Computed values

interstitial H in the SiO2/Si(111) interface region (9.0 Å into the Si from interface 2, bonded to 2 Si at charge +1, bonded to 1 Si at charge -1) was studied in TASK (remark: one site in one model; shallow levels aren't counted), where its q(E_F = E_VBM), Si equals 1 e and its thermodynamically stable charge state for E_F at the Si CBM equals -1 e. a Si dangling bond (backed by three Si) near the interface of Al-doped HfO2/SiO2 on Si(001) (0.7 Å into the Si from interface 1, the upper (001) face of Si against SiO2) was studied in TASK (remark: one site in one model; shallow levels aren't counted), where its q(E_F = E_VBM), Si equals 0.00 e and its thermodynamically stable charge state for E_F at the Si CBM equals -1 e. Within DFT-HSE06, an N vacancy with added 2 F near the interface of Si3N4 on Si(001) (0.1 Å into the Si from interface 1) (remark: one site in one model; shallow levels aren't counted) is found to have a q(E_F = E_VBM), Si of 1 e and a thermodynamically stable charge state for E_F at the Si CBM of 0.00 e. near-interface trivalent silicon (two Si back bonds, one O back bond), Al2O3/SiO2 bilayer on Si(001) (0.5 Å into the Si from interface 4, the lower (001) face of Si against SiO2) was studied in DFT-HSE06 (remark: one site in one model; shallow levels aren't counted), where its q(E_F = E_VBM), Si equals 1 e and its thermodynamically stable charge state for E_F at the Si CBM equals 0.00 e. interstitial H near the interface of Hf0.5Zr0.5O2/SiO2 on Si(001) (1.4 Å into the amorphous Hf0.5Zr0.5O2 from interface 3, the second interface of SiO2 with Hf0.5Zr0.5O2, bonded to 1 O at charge +1, bonded to 2 Hf + 1 Zr at charge -1) was studied in DFT-HSE06 (remark: one site in one model; shallow levels aren't counted; includes a wider rearrangement of the stack; its depth differs with its charge), where its q(E_F = E_VBM), Si equals 1 e and its thermodynamically stable charge state for E_F at the Si CBM equals -1 e. the •Si≡Si3 defect near the HfO2/Si(001) interface (0.6 Å into the Si from interface 1, the upper (001) face of Si against HfO2) was studied in TASK (remark: one site in one model; shallow levels aren't counted), where its q(E_F = E_VBM), Si equals 0.00 e and its thermodynamically stable charge state for E_F at the Si CBM equals -1 e. nitrogen vacancy near the Si4O5N2/Si(001) interface (3.4 Å into the amorphous Si4O5N2 from interface 1, at a site bonded to 3 Si) was studied in TASK (remark: one site in one model; shallow levels aren't counted; the defect moves or rebonds away from this site; includes a wider rearrangement of the stack), where its q(E_F = E_VBM), Si equals 1 e and its thermodynamically stable charge state for E_F at the Si CBM equals 0.00 e.